Computed values

At the r2SCAN+rVV10 level, MoO₂Cl₂ on the bare (010) surface of orthorhombic NiSi (Pnma, b the shortest lattice parameter) (molecular adsorption, coverage 0.89 nm⁻²) (remark: the thin slab distorts; the surface is metastable, as it has a lower form) shows a net Bader charge on the adsorbate of -2.33 e and a work function change on adsorption of 0.19 eV.
At the HSE06 on r2SCAN geometries level, an O atom (bonded to 2 Ga; 3.86 Å from the defect) at an O vacancy holding one H (charge -1; as H on metal; the missing O was bonded to 2 Ga and 1 Zn; nearest metals Ga at 1.8 Å, Zn at 2.0 Å, Ga at 2.4 Å, Zn at 2.5 Å and Zn at 3.1 Å) in amorphous In-Ga-Zn-O (In:Ga:Zn = 1:3:6) (remark: such values missed their lab check; a learned potential made the glass; it may ionize in a larger cell; metals trap two of the electrons, and in HSE06 such forms are almost never as stable as charge +1; the sign means little, as η is near 1) shows a quadrupole coupling C_Q of ¹⁷O of -5.33 MHz.
According to a collision-limit estimate on r2SCAN-D4//PBE0-D3(BJ), the gas-phase reaction Hf(MeCp)(NEtMe)3 → Hf(MeCp)(NEtMe)2 + NEtMe (remark: not checked against measurements) has a log10 of an upper bound on the high-pressure rate constant in s⁻¹ (200 °C) of -17.3, a log10 of an upper bound on the high-pressure rate constant in s⁻¹ (300 °C) of -10.7 and a log10 of an upper bound on the high-pressure rate constant in s⁻¹ (400 °C) of -6.0.
According to transition-state theory on ωB97M-V//r2SCAN+rVV10, butanethiol adsorbed on non-crystalline Ta₂O₅ with 4.7 surface OH groups per square nanometer (1.27 nm² surface unit cell, gas-phase pressure of 10 Pa) (remark: not checked against measurements; one patch of a glass that a learned potential made; the slab has a lower form) has a log10 of the equilibrium fractional coverage by the intact molecule, ignoring reactions (250 °C) of -2.3.
At the hybrid DFT (HSE06) level, a V(Zr) center in HfO₄Zr in Pc (chemically ordered alloy, most stable configuration at every charge state) (remark: not checked against measurements) shows a lowest principal value of the elastic dipole (positive if it expands the crystal) (charge -4, Fermi level at the valence band top) of 4.3 eV, a middle principal value of the elastic dipole (positive if it expands the crystal) (charge -4, Fermi level at the valence band top) of 19.3 eV and a highest principal value of the elastic dipole (positive if it expands the crystal) (charge -4, Fermi level at the valence band top) of 19.8 eV.
At the PBEsol (partly with r2SCAN force constants) + T-matrix and Boltzmann transport level, Si on P's site in zinc-blende GaP in F-43m (charge -1, no free-carrier scattering, 1e20 defects/cm³) (remark: the same calculation in r2SCAN missed its lab check on dopants that give free carriers; the defect's scattering is probably a little low) shows a mean phonon-defect scattering rate from the force-constant change alone (0.5 THz) of 0.0013 ns⁻¹, a mean phonon-defect scattering rate from the force-constant change alone (1 THz) of 0.026 ns⁻¹, a mean phonon-defect scattering rate from the force-constant change alone (1.5 THz) of 0.20 ns⁻¹, a mean phonon-defect scattering rate from the force-constant change alone (2 THz) of 1.6 ns⁻¹ and a mean phonon-defect scattering rate from the force-constant change alone (3 THz) of 24 ns⁻¹.
According to r2SCAN ΔSCF on HSE06 geometries, an N atom (bonded to 3 Si at 1.69 to 1.85 Å; 1.7 Å from the defect's centre; 0.8 Å into the 4H-SiC from the interface) at a Si dangling bond (backed by two C and one N) (charge +1; 0.9 Å into the 4H-SiC from the interface) in a stack of nitrided SiO2 on 4H-SiC(11-20) (remark: atoms' shifts narrowly missed their lab check; one small model of the interface) has a core-level N 1s binding energy (from the valence band maximum of 4H-SiC, calibrated to one measured line) of 397.50 eV.
According to r2SCAN on r2SCAN+rVV10 geometries, a C atom (bonded to 2 C and O, and to Ru of the surface; one of 2 alike) of intact adsorbed acetylacetone (enol) on bare RuAl(110) (coverage 1.00 per nm²) has a Bader charge of C (ground state) of 0.28 e, a Bader charge of C (with the core hole, counting its charge) of -0.68 e, an adsorbate's gain of Bader electrons with the core hole (which overstates the charge transfer) of 0.80 and a range of the initial-state C 1s shifts over the like atoms (highest less lowest) of 0.28 eV.
According to RPBE ΔSCF on r2SCAN+rVV10 geometries, a C atom (bonded to 3 H and C) of intact adsorbed Pt(MeCp)Me3 on pristine TiN(100) (coverage 0.86 × 10¹⁴ cm⁻²) (remark: not checked against measurements; partly dissociated, with a bond stretched by over 18%) has a core-level C 1s binding-energy shift (relative to C bonded to 3 H and C in gaseous Pt(MeCp)Me3, after adding the adsorbate-free surface's work function) of -2.41 eV.
According to r2SCAN-D4//ωB97X-D3(BJ), the gas-phase insertion NbF5 + SiCl2 → Nb(SiCl2F)F4 (remark: the same calculation in ωB97M-V missed its lab check on transition metals' reaction enthalpies) has a reaction enthalpy at 298 K of -124.4 kJ/mol.
According to r2SCAN+rVV10//rev-vdW-DF2, SiH₂Cl on Si-terminated CoSi₂(111) with 5.4 preadsorbed SiCl per nm² (slab cell with a surface area of 1.12 nm²) (remark: the same calculation in rev-vdW-DF2 missed its lab check on clean surfaces) has a formation energy (against SiH4(g), HCl(g) and H2(g)) of -1.80 eV and a change in adsorption energy from the clean surface (positive if weaker) of 0.09 eV.
At the RPBE level, a regular In-O bond near the interface of amorphous SiO2 on amorphous InGaZnO4 (model 2) (0.4 Å into the amorphous SiO2 from interface 1, total charge 0, reaction: among the atoms of In-O + H2, a step that breaks H-H and forms In-H and O-H) (remark: one path at one site in one model; not checked against measurements) shows a reaction energy (final less initial state) of 1.43 eV.
According to harmonic transition-state theory on optB88-vdW//rev-vdW-DF2, the reaction Ir(CH2CHCH2)2(CH2CHCH)* → Ir(CH2CHCH2)2* + CH2CHCH* on Ir(211) (remark: the same calculation in rev-vdW-DF2 missed its lab check on barriers) has a log10 of the forward rate constant in s⁻¹ (200 °C) of 11.2, a log10 of the forward rate constant in s⁻¹ (300 °C) of 11.6, a log10 of the forward rate constant in s⁻¹ (400 °C) of 11.8 and a log10 of the backward rate constant in s⁻¹ (300 °C, per site at unit coverages) of 4.6.
According to RPBE at r2SCAN's lattice, a V(N)-Mg(Si) pair in β-N₄Si₃ (charge -1, Cs symmetry, local vibrational mode: the highest of 2, mostly of atoms other than the defect's Mg) has a harmonic wavenumber of 1188 cm-1.
According to DFT (r2SCAN), an O atom (neighbours Zn at 1.87 Å (which has 4 O), Zn at 1.87 Å (3 O), In at 2.05 Å (5 O); 2.54 Å from the defect) at an O vacancy (charge +2; the missing O was bonded to 1 In, 1 Ga and 1 Zn; nearest metals In at 2.1 Å, Zn at 2.2 Å, Ga at 2.4 Å, Zn at 2.9 Å and Zn at 3.0 Å) in InGaZnO₄ in the amorphous phase (remark: not checked against measurements; a learned potential made the glass; without the cell's charged background, about 0.2 eV higher per unit of positive charge; with the core hole its sign may differ) has an initial-state O 1s binding-energy shift (relative to its element's mean in the defect-free film) of -0.25 eV and an initial-state O 1s binding-energy shift (relative to the same atom without the defect) of 0.49 eV.
At the RPBE//r2SCAN+rVV10 level, the etch step (*O)3Hf(OH) + HF(g) → (*O)3HfF + H2O(g) (HF replacing OH; Hf in place of the reacting Si atom) on hydroxylated (101) face of α-cristobalite (SiO₂) bearing 4.9 Q³ silanols per nm² (A_cell = 1.63 nm²) (remark: not checked against measurements) shows a reaction energy (from the separated reactants to the separated products) of -0.66 eV, a reaction energy (from the separated reactants to the adsorbed products, before desorption) of -1.01 eV and a desorption energy of the gaseous product of 0.36 eV.
At the rev-vdW-DF2 level, solid Zr(C7H7)(C5H5) (C7H7 has SMILES C1=CC=C[CH-]C=C1) (molecular solid, orthorhombic Pnma, 4 formula units per unit cell) (remark: this method missed its lab check on differences between like compounds; probably too high, as the crystal has no thermal expansion or disorder; a very soft mode may overstate the entropy and pressure) shows a sublimation entropy at 298 K and 1 bar of 194 J/(mol K).
At the HISS level, a Se vacancy with added N near the interface of amorphous HfO2 on monolayer WSe2 (1.6 Å into the monolayer WSe2 from interface 1) (remark: one site in one model; shallow levels aren't counted) shows a stable charge with the Fermi level at the VBM of monolayer WSe2 of 0.00 e and a stable charge with the Fermi level at the CBM of monolayer WSe2 of -1 e.
At the DD-r2SCAN level, a Si(N) center in w-AlN (total magnetic moment 3 μB for q = +2 and 2 μB for q = +1) (remark: the spin is unsure) shows a transition level above valence band (+2/+1) of 2.13 eV and a transition level below conduction band (+2/+1) of 4.51 eV.
According to ωB97M-V//ωB97X-D3(BJ), the gas-phase dissociation SnCp(OH)⁻ (rearranged) → Sn(OH)⁻ + Cp (remark: not checked against measurements) has a dissociation energy at 0 K of 2.36 eV.
According to r2SCAN+rVV10, wurtzite AlN with 16.7% Be and 16.7% Zr on the cation sublattice (zero stress, one Al₃₂Be₈Zr₈N₄₈ special quasirandom structure (SQS), single-domain) (remark: not checked against measurements) has an elastic constant C11 of 300 GPa, an elastic constant C12 of 137 GPa, an elastic constant C13 of 129 GPa, an elastic constant C33 of 271 GPa and an elastic constant C44 of 106 GPa.
At the CCSD(T)//ωB97X-D3(BJ) level, the dissociative attachment process e + WHCl₃ → H⁻ + WCl₃ in the gas phase (remark: not checked against measurements) shows a thermochemical threshold energy at 0 K of 2.08 eV.
According to rev-vdW-DF2, HCl* on Al/Sc-terminated Al₃Sc(111) precovered with 8.6 Cl*/nm² (slab cell with a surface area of 1.16 nm²) (remark: this method missed its lab check on clean surfaces; an adsorbed state may be short-lived; it binds differently on the clean surface) has a change in adsorption energy from the clean surface (positive if weaker) of 0.18 eV.
According to DFT (r2SCAN), solute H at a Σ = 3 (110) twist boundary in BCC Mo (solute at its minimum-energy site, area per solute 0.84 nm²) has a shortest H-Mo distance from the solute of 1.95 Å, a Bader charge of the H solute of -0.49 e and a Voronoi volume of the H solute of 8.9 Å³.